{"formula": "CaBi₄O₉ (111) surface", "sg": "P2/c, #13", "xc": "DFT-r2SCAN", "ionization potential (IP) [eV]": 6.60}
{"formula": "wurtz-stannite Cu₂MgSiS₄ (010) surface", "xc": "DFT-r2SCAN", "ionization potential (IP) [eV]": 5.29}
{"formula": "Ba₂Sc₂O₅ (102) surface", "sg": "P4/mmm, #123", "xc": "DFT-PBEsol", "ionization potential (IP) [eV]": 4.54}
{"formula": "AgSc(CO₃)₂ (0001) surface", "sg": "P6₃/m, #176", "xc": "DFT-r2SCAN", "ionization potential (IP) [eV]": 5.89}
{"formula": "Zn₂SnGeN₄ (010) surface", "sg": "Pc, #7", "xc": "r2SCAN+rVV10", "ionization potential (IP) [eV]": 5.65}
{"formula": "BaAgP (10-12) surface", "sg": "P6₃/mmc, #194", "xc": "DFT-r2SCAN", "ionization potential (IP) [eV]": 3.05}
{"formula": "LuZnGaO₄ (001) surface", "sg": "P2/m, #10", "xc": "DFT-r2SCAN", "ionization potential (IP) [eV]": 6.67}
{"formula": "Tl2In2SiS6", "sg": "I4/mcm", "case": "(100) surface", "xc": "r2SCAN+rVV10", "ionization potential (IP) [eV]": 5.98}